Relaxed structures from a DFT study of interstitial N near the interface of amorphous Al2O3 on amorphous InGaZn4O7

They can include metastable forms and reference structures, such as a clean host or a free molecule. Learned potentials proposed many of the starting structures, and made any amorphous part.

A periodic cell (Al52Ga11In11NO155Zn44, charge +3), relaxed in HSE06:
274
Lattice="11 0 0 0 11 0 0 0 25.5228" pbc="T T T"
Al 3.627 1.391 0.028
Zn 3.597 4.434 0.053
Zn 0.554 1.38 0.167
O 5.55 3.948 0.162
O 8.557 7.78 0.162
Al 10.679 4.628 0.353
Zn 2.233 7 0.368
Zn 10.509 7.94 0.441
Zn 5.092 8.674 0.359
Ga 6.65 0.516 0.491
O 6.987 9.744 0.568
In 7.563 5.839 0.652
O 3.205 8.871 0.767
Zn 8.633 2.311 1.393
O 2.999 5.638 1.429
O 6.019 7.22 1.395
O 3.972 1.896 1.686
O 10.44 1.57 1.813
O 7.788 3.99 2.046
O 6.888 1.371 2.097
O 10.861 4.5 2.14
O 0.886 7.612 2.086
In 7.743 8.454 2.097
In 5.749 3.204 2.238
Zn 4.483 6.532 2.353
Zn 1.376 5.71 2.573
O 8.684 6.605 2.559
Zn 2.386 8.893 2.607
Zn 10.695 10.895 2.738
O 9.54 9.349 2.935
Ga 3.073 0.968 3.015
O 1.685 10.693 3.008
Zn 0.351 2.794 3.144
O 4.913 4.884 3.28
Zn 10.488 7.673 3.495
In 8.966 4.818 3.609
O 3.808 7.898 3.613
O 6.965 9.552 3.647
Zn 6.328 0.607 3.81
O 2.187 2.428 3.814
O 4.41 10.992 3.799
O 5.51 2.52 4.341
O 1.973 5.432 4.443
Zn 5.28 8.933 4.421
In 3.489 3.855 4.564
Ga 8.667 9.972 4.59
O 10.22 3.373 4.693
O 10.296 0.132 4.755
Zn 5.783 5.729 4.809
O 0.975 8.378 4.825
O 9.988 6.304 5.026
Zn 1.095 10.339 5.021
Zn 2.644 7.265 5.065
O 7.676 0.388 5.327
O 7.6 4.995 5.255
O 6.385 7.361 5.564
Zn 4.271 0.487 5.664
In 0.401 4.815 5.733
Zn 9.42 1.547 5.831
O 8.954 8.616 5.822
Ga 8.162 6.834 5.883
In 6.446 3.219 6.121
O 4.658 4.633 6.052
O 2.411 0.2 6.176
O 4.994 9.7 6.197
In 10.811 7.932 6.531
O 1.783 3.581 6.727
Zn 6.612 10.722 6.832
Zn 1.508 1.676 6.895
O 3.291 7.61 6.852
O 5.394 1.412 7.001
O 8.182 2.416 7.085
Zn 5.349 8.053 7.202
Zn 2.87 9.527 7.32
O 0.55 6.139 7.44
O 10.717 1.43 7.531
O 0.876 9.28 7.601
O 8.694 6.796 7.726
Zn 4.676 5.082 7.936
O 6.234 3.96 8.171
Zn 2.303 6.78 8.254
Zn 9.683 2.787 8.437
O 6.762 9.567 8.377
Zn 4.192 1.104 8.496
Zn 0.088 10.768 8.466
Zn 6.931 2.211 8.648
Ga 1.962 3.797 8.569
O 5.637 6.695 8.554
Zn 7.316 5.537 8.7
O 2.594 2.1 8.943
O 3.855 10.217 8.894
Zn 10.291 5.675 8.957
O 3.141 5.075 9.134
In 8.269 8.383 9.073
O 8.819 4.394 9.242
O 0.431 3.99 9.527
O 9.537 9.981 9.554
O 5.677 1.277 9.842
O 8.597 1.911 10.02
O 2.365 7.592 9.963
Zn 5.666 10.127 9.983
O 1.178 10.902 10.128
O 10.424 6.972 10.42
Zn 5.577 7.174 10.426
O 7.57 7.018 10.47
Ga 8.562 0.197 10.618
In 2.85 9.506 10.604
In 2.116 1.61 10.941
Ga 8.413 3.59 10.894
Zn 3.486 5.077 11.149
Ga 1.082 7.128 11.147
Zn 10.873 9.866 11.106
O 4.771 8.76 11.229
O 7.195 10.224 11.229
Ga 5.399 2.316 11.295
O 6.641 3.693 11.331
Zn 0.369 4.29 11.498
O 3.751 3.128 11.601
O 3.285 0.151 11.831
Zn 8.97 6.721 11.783
O 9.5 4.715 11.871
O 4.956 6.052 11.998
O 9.66 0.004 12.131
O 0.632 2.451 12.137
O 1.726 5.656 12.131
O 1.037 8.72 12.058
Zn 6.393 5.045 12.761
O 5.559 1.261 12.888
Zn 7.715 9.642 12.941
Ga 10.184 1.547 12.954
Zn 4.806 7.844 12.977
O 8.556 2.429 13.057
O 9.068 8.213 13.264
Al 3.994 0.432 13.379
Zn 4.161 3.222 13.729
Zn 10.997 8.532 13.714
Zn 9.169 4.429 13.793
O 7.85 5.845 13.783
Ga 7.041 1.806 13.911
O 3.123 7.519 13.935
Al 2.07 6.068 14.006
O 6.16 3.529 14.136
O 3.103 1.664 14.172
Zn 1.421 2.624 14.224
O 6.469 8.407 14.15
O 2.837 4.481 14.352
O 0.452 6.777 14.392
O 4.242 9.977 14.412
O 0.013 1.196 14.49
O 10.795 3.912 14.507
Al 8.007 7.44 14.544
O 7.205 10.892 14.576
O 1.241 9.659 14.818
Al 2.844 8.918 14.979
Al 5.83 9.818 15.295
Al 0.282 10.926 15.602
O 7.565 2.039 15.878
Al 6.332 3.703 15.904
N 5.671 5.653 15.91
O 4.455 5.864 15.989
O 9.581 10.345 15.957
Al 8.089 0.314 16.091
O 6.402 6.593 16.133
O 8.899 7.597 16.071
O 4.606 3.196 16.186
Al 10.874 3.85 16.221
Al 3 4.323 16.204
O 2.058 6.02 16.157
Al 0.42 6.721 16.153
O 1.567 3.197 16.322
O 5.368 0.244 16.596
O 3.119 8.45 16.654
O 7.718 4.318 16.819
O 10.379 5.471 16.807
O 6.48 9.076 16.788
Al 9.632 8.896 17.009
O 0.839 0.482 17.096
O 0.307 8.266 17.072
Al 4.814 1.786 17.257
O 9.938 2.865 17.283
Al 3.345 6.604 17.482
Al 1.556 1.937 17.598
Al 8.113 2.669 17.646
Al 8.751 5.557 17.56
O 7.757 0.219 17.821
O 3.221 4.778 17.943
Al 1.855 8.775 17.905
O 3.237 1.542 17.983
Al 6.362 7.719 17.969
O 6.216 2.621 18.143
Al 6.121 10.423 18.061
O 4.938 6.752 18.421
O 7.703 6.673 18.45
O 2.28 7.266 18.673
O 9.425 9.496 18.672
O 1.119 3.001 18.935
O 2.26 10.108 18.927
O 9.157 4.656 19.103
O 8.834 2.023 19.194
Al 10.259 3.171 19.184
O 5.919 9.008 19.153
Al 8.981 0.241 19.308
O 5.141 0.388 19.323
Al 3.349 0.43 19.359
Al 2.542 4.249 19.499
Al 5.737 3.21 19.75
O 6.423 4.823 20.027
O 3.943 3.152 20.099
O 1.13 5.32 20.078
Al 5.14 6.04 20.057
Al 9.96 8.601 20.079
Al 8.13 5.682 20.161
O 0.685 8.489 20.165
O 10.676 0.316 20.279
Al 1.965 7.015 20.382
O 9.2 7.116 20.413
Al 1.179 10.204 20.494
O 3.546 5.633 20.622
Al 4.979 8.732 20.636
O 7.761 10.883 20.575
O 2.423 0.51 20.853
Al 6.144 0.475 20.968
O 10.577 3.086 20.985
O 3.26 8.393 21.004
O 5.919 2.205 21.176
O 5.824 7.248 21.168
Al 0.617 4.41 21.471
O 5.225 10.116 21.64
Al 10.76 1.479 21.716
O 9.516 9.253 21.665
Al 4.22 2.716 21.874
O 8.409 5.592 22.004
O 2.235 3.796 22.064
O 1.816 6.666 22.155
Al 9.012 7.352 22.18
Al 8.411 10.543 22.247
O 0.923 10.155 22.393
O 9.239 1.18 22.539
Al 3.289 5.391 22.534
Al 2.34 0.394 22.646
O 3.959 1.221 22.794
O 4.719 4.162 22.818
Al 2.957 8.119 22.777
O 6.821 0.403 22.938
O 1.063 1.688 22.983
O 10.804 4.856 22.986
O 7.619 7.986 22.992
Al 5.966 7.272 23.086
O 4.205 6.887 23.152
Al 8.968 4.637 23.344
O 10.426 7.537 23.255
O 7.565 3.443 23.389
Al 10.601 9.354 23.398
Al 5.038 10.621 23.395
Al 7.893 1.726 23.539
O 3.24 9.896 23.493
Al 0.802 6.4 23.674
Al 1.655 3.333 23.812
O 8.942 9.995 23.908
Al 6.053 4.274 23.992
O 2.283 5.147 24.101
O 5.742 8.927 24.061
O 6.543 5.935 24.19
O 1.916 7.914 24.225
Al 7.694 8.914 24.554
O 3.035 2.793 24.771
Al 2.108 9.611 25.021
O 5.053 0.45 25.076
O 0.407 3.219 25.127
O 9.076 4.779 25.123
O 0.285 9.58 25.103
O 7.999 1.506 25.253
O 0.332 6.193 25.431
O 2.179 0.368 25.477

A periodic cell (Al52Ga11In11NO155Zn44, charge +2, net moment 1 μB), relaxed in HSE06:
274
Lattice="11 0 0 0 11 0 0 0 25.5228" pbc="T T T"
Al 3.642 1.389 0.038
Zn 3.604 4.437 0.041
Zn 0.571 1.387 0.18
O 5.556 3.947 0.161
O 8.572 7.79 0.162
Al 10.701 4.63 0.33
Zn 5.103 8.675 0.34
Zn 2.249 7.01 0.362
Zn 10.527 7.945 0.418
Ga 6.657 0.521 0.488
In 7.58 5.844 0.645
O 6.994 9.748 0.563
O 3.217 8.879 0.763
Zn 8.642 2.311 1.405
O 3.011 5.642 1.424
O 6.027 7.221 1.389
O 3.983 1.885 1.698
O 10.449 1.567 1.822
O 7.79 3.994 2.049
O 6.894 1.37 2.1
O 10.875 4.504 2.117
O 0.888 7.617 2.072
In 7.749 8.462 2.097
In 5.749 3.205 2.25
Zn 4.493 6.534 2.356
Zn 1.381 5.716 2.565
O 8.692 6.609 2.556
Zn 2.381 8.902 2.611
Zn 10.715 10.904 2.789
Ga 3.072 0.962 3.035
O 9.537 9.36 2.951
O 1.69 10.691 3.038
Zn 0.353 2.812 3.142
O 4.908 4.884 3.294
Zn 10.486 7.675 3.486
In 8.954 4.827 3.623
O 3.806 7.898 3.615
O 6.96 9.543 3.656
Zn 6.339 0.607 3.819
O 2.191 2.444 3.796
O 4.424 10.994 3.807
O 5.526 2.517 4.358
O 1.96 5.437 4.444
Zn 5.271 8.937 4.439
In 3.471 3.863 4.58
Ga 8.659 9.963 4.61
O 10.214 3.387 4.681
O 10.284 0.129 4.788
Zn 5.767 5.725 4.836
O 0.958 8.359 4.808
O 9.971 6.3 5.039
Zn 2.634 7.27 5.065
Zn 1.062 10.316 5.142
O 7.586 4.997 5.271
O 7.665 0.372 5.357
O 6.364 7.358 5.593
Zn 4.296 0.514 5.671
In 0.385 4.821 5.744
O 8.936 8.602 5.838
Zn 9.415 1.535 5.881
Ga 8.14 6.828 5.924
O 4.646 4.62 6.071
O 2.441 0.255 6.166
In 6.445 3.212 6.151
O 4.972 9.699 6.215
In 10.797 7.923 6.53
O 1.769 3.603 6.734
O 3.267 7.621 6.857
Zn 6.604 10.701 6.866
O 5.41 1.403 7.034
Zn 1.52 1.682 6.96
O 8.183 2.428 7.114
Zn 5.353 8.055 7.243
Zn 2.893 9.553 7.303
O 0.843 9.42 7.418
O 0.514 6.152 7.463
O 10.708 1.461 7.557
O 8.661 6.785 7.768
Zn 4.649 5.058 7.963
O 6.209 3.946 8.198
Zn 2.3 6.761 8.253
O 6.741 9.506 8.386
Zn 4.196 1.115 8.532
Zn 9.675 2.805 8.498
Zn 0.056 10.781 8.481
Ga 1.93 3.813 8.582
O 5.595 6.671 8.582
Zn 6.929 2.215 8.695
Zn 7.28 5.526 8.765
O 2.562 2.099 8.909
O 3.841 10.222 8.901
Zn 10.222 5.684 8.993
O 3.107 5.087 9.157
In 8.261 8.362 9.167
O 8.766 4.377 9.32
O 0.384 3.998 9.521
O 9.521 9.994 9.561
O 5.674 1.26 9.888
O 2.206 7.662 9.906
Zn 5.64 10.089 9.995
O 8.557 1.901 10.058
O 1.167 10.907 10.126
O 7.523 6.986 10.521
O 10.31 6.997 10.453
Zn 5.543 7.111 10.469
In 2.826 9.5 10.609
Ga 8.526 0.186 10.653
In 2.117 1.618 10.939
Ga 8.365 3.564 10.992
Ga 0.991 7.147 11.142
Zn 10.859 9.902 11.127
Zn 3.446 5.018 11.216
O 4.722 8.712 11.218
O 7.194 10.136 11.218
Ga 5.364 2.3 11.348
O 6.589 3.688 11.419
O 3.69 3.079 11.543
Zn 0.319 4.286 11.514
O 3.313 0.151 11.799
O 9.47 4.719 11.918
Zn 8.878 6.701 11.905
O 4.919 6.001 12.045
O 0.6 2.439 12.114
O 1.675 5.67 12.091
O 0.97 8.721 12.081
O 9.629 -0.001 12.155
Zn 6.307 4.979 12.906
O 5.552 1.311 12.969
Ga 10.164 1.549 12.97
O 8.535 2.432 13.027
Zn 4.773 7.804 12.992
Zn 7.667 9.574 12.964
Al 3.986 0.436 13.362
O 8.973 8.167 13.411
Zn 10.905 8.528 13.734
Zn 9.118 4.415 13.847
O 7.801 5.828 13.798
O 3.054 7.544 13.871
Ga 7.095 1.812 14.043
Zn 4.226 3.157 13.975
Al 2.046 6.074 13.967
O 6.379 8.406 14.123
O 3.059 1.634 14.154
Zn 1.417 2.643 14.191
O 2.813 4.481 14.284
O 6.236 3.478 14.381
O 0.427 6.776 14.372
O 4.198 9.986 14.386
O 0.013 1.189 14.487
O 10.795 3.924 14.473
O 7.173 10.861 14.572
Al 7.817 7.36 14.712
O 1.204 9.646 14.809
Al 2.81 8.92 14.942
Al 5.781 9.816 15.254
Al 0.266 10.914 15.6
O 7.938 1.875 15.866
O 4.403 5.957 15.931
O 9.596 10.224 15.94
N 5.665 5.65 16.018
Al 8.095 0.144 16.109
O 4.452 3.208 16.109
O 2.045 6.032 16.123
Al 0.437 6.745 16.128
O 6.452 6.685 16.145
Al 6.203 3.851 16.191
Al 10.969 3.934 16.176
Al 2.997 4.405 16.168
O 8.879 7.485 16.198
O 1.609 3.227 16.291
O 5.343 0.26 16.55
O 3.13 8.478 16.614
O 7.855 4.296 16.749
O 6.513 9.113 16.725
O 10.431 5.497 16.802
Al 9.656 8.835 17.047
O 0.796 0.492 17.096
Al 4.706 1.784 17.149
O 0.335 8.256 17.077
O 10.165 2.902 17.282
Al 8.386 2.677 17.423
Al 3.404 6.598 17.444
Al 8.776 5.649 17.499
Al 1.496 1.974 17.571
O 7.746 0.125 17.84
O 3.184 1.528 17.944
O 6.101 2.765 17.9
O 3.222 4.79 17.931
Al 6.378 7.666 17.856
Al 1.894 8.771 17.88
Al 6.1 10.413 18.02
O 4.959 6.743 18.419
O 7.71 6.668 18.503
O 2.333 7.272 18.649
O 9.472 9.486 18.685
O 2.269 10.107 18.908
O 8.877 2.025 19.047
O 1.168 3.01 18.967
O 9.212 4.689 19.059
O 5.899 8.989 19.078
Al 10.304 3.218 19.168
Al 8.989 0.24 19.265
Al 3.346 0.442 19.322
O 5.149 0.414 19.277
Al 2.558 4.253 19.479
Al 5.748 3.212 19.619
O 6.443 4.801 19.98
Al 5.175 6.034 20.035
O 3.969 3.149 20.058
O 1.151 5.339 20.065
Al 8.16 5.691 20.111
Al 9.999 8.599 20.093
O 0.721 8.49 20.172
O 10.69 0.33 20.269
Al 2.002 7.021 20.358
O 9.262 7.105 20.423
Al 1.195 10.214 20.472
O 3.579 5.63 20.616
Al 5.011 8.721 20.589
O 7.799 10.91 20.564
O 2.441 0.513 20.826
Al 6.167 0.477 20.911
O 10.571 3.102 20.974
O 3.297 8.393 20.99
O 5.98 2.216 21.065
O 5.856 7.245 21.154
Al 0.626 4.428 21.452
O 5.273 10.109 21.601
Al 10.783 1.491 21.697
O 9.536 9.264 21.666
Al 4.313 2.715 21.811
O 2.234 3.819 22.045
O 8.407 5.588 21.982
O 1.844 6.675 22.142
Al 9.033 7.337 22.175
Al 8.435 10.564 22.233
O 0.947 10.165 22.378
O 9.269 1.194 22.543
Al 3.309 5.386 22.509
Al 2.375 0.404 22.611
O 4.013 1.226 22.73
O 4.748 4.149 22.796
Al 2.988 8.119 22.758
O 6.839 0.424 22.921
O 1.098 1.694 22.955
O 10.811 4.877 22.968
O 7.647 7.973 22.996
O 4.23 6.882 23.141
Al 5.99 7.268 23.064
O 10.448 7.545 23.25
Al 8.976 4.642 23.324
O 7.577 3.441 23.388
Al 10.616 9.365 23.375
Al 5.071 10.635 23.359
Al 7.918 1.729 23.543
O 3.268 9.915 23.474
Al 0.828 6.407 23.655
Al 1.688 3.328 23.786
O 8.951 10.006 23.899
Al 6.065 4.272 23.99
O 5.765 8.935 24.043
O 2.31 5.145 24.09
O 6.556 5.933 24.188
O 1.949 7.921 24.213
Al 7.71 8.919 24.544
O 3.06 2.782 24.758
Al 2.127 9.619 25.003
O 5.067 0.463 25.056
O 0.429 3.218 25.104
O 9.092 4.785 25.109
O 0.303 9.582 25.08
O 8.013 1.509 25.258
O 0.356 6.197 25.413
O 2.193 0.369 25.486

A periodic cell (Al52Ga11In11NO155Zn44, charge +1, net moment 2 μB), relaxed in HSE06:
274
Lattice="11 0 0 0 11 0 0 0 25.5228" pbc="T T T"
Al 3.635 1.347 0.019
Zn 3.591 4.389 0.034
Zn 0.563 1.338 0.146
O 5.533 3.886 0.158
O 8.571 7.761 0.171
Al 10.7 4.59 0.32
Zn 2.278 6.951 0.314
Zn 10.531 7.905 0.404
Zn 5.102 8.64 0.362
Ga 6.658 0.499 0.499
O 7.016 9.732 0.57
In 7.583 5.832 0.65
O 3.212 8.834 0.757
Zn 8.625 2.31 1.392
O 3.004 5.611 1.415
O 6.019 7.205 1.419
O 3.972 1.855 1.681
O 10.436 1.555 1.794
O 7.766 3.988 2.039
O 6.885 1.362 2.104
O 10.867 4.478 2.103
O 0.861 7.602 2.083
In 7.744 8.453 2.103
In 5.726 3.186 2.243
Zn 4.467 6.521 2.363
Zn 1.359 5.704 2.533
O 8.665 6.591 2.554
Zn 2.356 8.887 2.566
Zn 10.675 10.896 2.745
Ga 3.059 0.954 3.018
O 9.526 9.351 2.953
O 1.668 10.679 3.011
Zn 0.325 2.79 3.129
O 4.858 4.855 3.278
Zn 10.465 7.669 3.493
In 8.917 4.814 3.619
O 3.782 7.915 3.596
O 6.957 9.599 3.621
O 4.391 0.008 3.841
O 2.168 2.426 3.774
Zn 6.313 0.649 3.855
O 5.547 2.529 4.35
O 1.937 5.455 4.42
Zn 5.266 8.973 4.374
In 3.42 3.851 4.592
Ga 8.633 9.997 4.597
O 10.184 3.394 4.653
O 10.265 0.157 4.761
Zn 5.759 5.68 4.79
O 0.906 8.386 4.838
O 9.927 6.323 5.013
Zn 2.582 7.302 5.029
Zn 1.053 10.338 5.024
O 7.569 4.988 5.276
O 7.659 0.401 5.382
O 6.346 7.348 5.47
Zn 4.236 0.442 5.731
In 0.35 4.829 5.691
O 8.891 8.639 5.826
Zn 9.377 1.51 5.934
Ga 8.111 6.845 5.882
O 4.615 4.625 6.051
O 2.371 0.152 6.191
In 6.418 3.206 6.172
O 5.087 9.715 6.176
In 10.741 7.954 6.548
O 1.726 3.517 6.602
O 3.194 7.704 6.814
Zn 6.606 10.763 6.929
O 5.34 1.434 7.029
Zn 1.443 1.593 6.961
O 8.159 2.459 7.146
Zn 5.227 8.029 7.06
O 0.502 6.14 7.385
Zn 2.724 9.563 7.462
O 10.65 1.423 7.598
O 0.736 9.337 7.643
O 8.67 6.86 7.72
Zn 4.63 5.084 7.94
O 6.2 4.025 8.197
Zn 2.231 6.796 8.203
Ga 1.86 3.759 8.437
O 5.573 6.745 8.427
Zn 9.655 2.842 8.537
O 6.769 9.711 8.535
Zn 4.181 1.176 8.572
Zn 0.008 10.796 8.647
Zn 6.949 2.338 8.777
Zn 7.265 5.612 8.808
O 2.48 2.074 8.867
Zn 10.184 5.719 8.913
O 3.813 10.28 8.938
O 3.004 5.063 8.989
In 8.34 8.506 9.064
O 0.323 3.988 9.387
O 8.734 4.461 9.36
O 9.473 10.108 9.718
O 5.63 1.436 9.944
O 2.381 7.659 9.873
O 8.517 2.03 10.078
Zn 5.557 7.556 10.133
Zn 5.692 10.344 10.136
O 10.412 7.098 10.261
O 1.135 10.919 10.262
O 7.487 7.136 10.383
In 2.809 9.572 10.677
Ga 8.538 0.359 10.823
In 2.093 1.632 10.968
Zn 3.082 4.883 10.981
Ga 1.056 7.234 11.046
Ga 8.387 3.653 11.094
O 4.728 5.966 11.329
O 4.759 8.83 11.262
Ga 5.37 2.493 11.417
O 3.633 3.116 11.44
O 6.585 3.907 11.444
Zn 0.285 4.367 11.358
Zn 10.748 9.928 11.4
O 7.124 10.466 11.458
Zn 8.935 6.99 11.714
O 3.442 0.261 11.826
O 9.513 4.931 11.875
O 1.635 5.721 12.02
O 1.194 8.776 12.025
O 0.681 2.64 12.124
O 9.764 0.395 12.179
N 5.123 6.117 12.493
O 9.431 8.66 12.661
O 8.447 2.607 12.934
Zn 6.811 5.09 13.015
O 5.579 1.639 13.144
Ga 10.175 1.941 13.117
Zn 4.818 8.146 13.088
Zn 7.83 9.678 13.073
Al 4.077 0.542 13.412
O 8.116 6.297 13.693
Zn 0.061 8.593 13.701
Zn 9.795 5.346 13.815
O 3.067 7.569 13.883
Zn 1.545 2.743 14.146
Al 2.083 6.094 14.101
O 6.466 8.45 14.147
Ga 7.131 2.252 14.177
Zn 4.337 3.217 14.184
O 2.773 4.442 14.247
O 3.143 1.662 14.279
O 0.303 6.704 14.266
O 4.283 9.991 14.338
O 0.184 1.266 14.431
O 10.616 3.776 14.417
O 6.253 3.951 14.462
O 7.244 10.809 14.631
O 1.279 9.661 14.831
Al 7.628 7.377 15.036
Al 2.881 8.939 14.978
Al 5.855 9.857 15.305
Al 0.402 0.025 15.568
O 7.873 1.92 15.856
O 9.111 7.836 15.896
O 4.375 5.669 16.039
O 1.882 6.035 16.021
O 9.751 10.428 15.981
Al 8.189 0.217 16.058
Al 10.807 3.802 16.141
Al 5.941 4.787 16.117
Al 0.243 6.742 16.096
O 4.584 3.228 16.215
Al 2.998 4.425 16.19
O 6.796 6.42 16.218
O 1.531 3.268 16.291
O 5.364 0.183 16.592
O 10.17 5.448 16.627
O 3.228 8.448 16.609
O 6.456 8.946 16.713
O 7.44 4.211 17.04
Al 9.788 8.986 17.011
O 0.94 0.557 17.07
O 0.393 8.226 17.088
Al 4.869 1.791 17.184
O 9.89 2.928 17.289
Al 3.539 6.478 17.433
Al 1.649 2.009 17.564
Al 8.004 2.586 17.577
Al 8.635 5.377 17.6
O 7.775 0.02 17.78
Al 6.45 7.471 17.798
Al 1.977 8.674 17.859
O 3.311 1.535 17.983
O 3.091 4.732 17.967
Al 6.127 10.262 18.02
O 6.207 2.37 18.241
O 5.06 6.556 18.442
O 7.819 6.618 18.568
O 2.458 7.209 18.639
O 9.528 9.452 18.698
O 2.252 10.053 18.868
O 1.128 2.945 18.961
O 8.83 1.919 19.116
Al 10.24 3.092 19.138
O 9.211 4.598 19.15
O 5.983 8.823 19.078
O 5.13 0.158 19.347
Al 8.98 0.158 19.275
Al 3.365 0.35 19.291
Al 2.538 4.19 19.523
Al 5.774 3.117 19.758
O 3.977 3.114 20.13
O 6.481 4.712 20.078
O 1.158 5.306 20.078
Al 5.213 5.943 20.09
Al 10.036 8.521 20.09
Al 8.196 5.649 20.176
O 0.761 8.421 20.164
O 10.704 0.267 20.283
Al 2.05 6.966 20.342
Al 1.208 10.156 20.445
O 9.344 7.022 20.483
O 3.594 5.584 20.646
Al 5.06 8.651 20.579
O 7.785 10.813 20.575
O 2.472 0.431 20.816
Al 6.141 0.358 20.9
O 10.558 3.04 20.971
O 3.335 8.338 20.983
O 5.937 2.083 21.178
O 5.875 7.169 21.197
Al 0.589 4.38 21.433
Al 10.771 1.438 21.689
O 9.554 9.205 21.667
O 5.313 9.994 21.664
Al 4.285 2.636 21.867
O 2.203 3.775 22.047
O 8.386 5.569 22.038
O 1.854 6.642 22.141
Al 9.043 7.311 22.205
Al 8.432 10.495 22.243
O 0.971 10.087 22.377
O 9.257 1.137 22.538
Al 3.302 5.343 22.514
Al 2.371 0.329 22.602
Al 2.996 8.074 22.747
O 3.983 1.155 22.791
O 4.729 4.09 22.828
O 6.854 0.33 22.985
O 1.09 1.625 22.951
O 10.801 4.835 22.965
O 7.647 7.952 23.01
Al 5.992 7.227 23.086
O 4.229 6.835 23.168
Al 8.973 4.594 23.34
O 10.449 7.505 23.286
O 7.574 3.393 23.396
Al 10.633 9.32 23.376
Al 5.083 10.563 23.389
Al 7.91 1.673 23.541
O 3.279 9.849 23.486
Al 0.83 6.364 23.646
Al 1.664 3.278 23.77
O 8.98 9.957 23.908
Al 6.062 4.227 24
O 2.298 5.103 24.091
O 5.771 8.873 24.087
O 6.55 5.889 24.216
O 1.943 7.881 24.205
Al 7.715 8.897 24.554
O 3.026 2.741 24.762
Al 2.131 9.574 24.992
O 5.064 0.406 25.082
O 0.403 3.172 25.083
O 9.088 4.75 25.119
O 0.312 9.549 25.087
O 8.016 1.482 25.262
O 0.364 6.155 25.415
O 2.191 0.322 25.489
